PdNiCu<sub>2</sub> (R-3m), (11-20)-oriented surface, 7.8 Å film / GGA-PBEsol / vacuum work function 4.69 eV
RuIr<sub>5</sub>Ga<sub>4</sub> (P4/mmm), (1 0 1)-oriented surface, 11.2 Å film / HSE (remark: doubtful: it includes the strain energy of another functional's geometry) / surface energy per unit area 2.29 J/m²
Mo<sub>2</sub>Ru<sub>3</sub>Co<sub>3</sub> (P-6m2), substitutional niobium on the molybdenum site (site 2 of 2), 1 in 6 / AM05 / density of electronic states g(E) within roughly 0.4 eV on either side of the Fermi level 1.048 states/eV per atom
Zr<sub>2</sub>Pt<sub>2</sub>GaBi (I-42d) / HSE / harmonic mean of the directional hole effective masses 0.432 m_e
D011 NiAl<sub>3</sub>, substitutional iron on the aluminum site (3-fold site), 2.08% Fe / r²SCAN / density of electronic states g(E) within roughly 0.4 eV on either side of the Fermi level 0.293 states/eV per atom / spin polarization P close to the Fermi level -2.32 % / cell spin magnetic moment 2.789 Bohr magnetons / largest on-site spin moment 2.768 Bohr magnetons
NaGaTe2 (I-42d), Si-on-Ga substitution, 1 out of 8 / PET-OMat-S (machine-learned potential) / substitutional energy 1.20 eV
MnFePd<sub>3</sub>Ni<sub>3</sub> (P4mm) / r²SCAN / volume 12.9 Å^3/atom
Sc<sub>5</sub>C (R-3m), (11-20)-oriented surface, 9.8 Å film / r²SCAN / density of electronic states g(E) within roughly 0.2 eV on either side of the Fermi level 1.230 states/eV per atom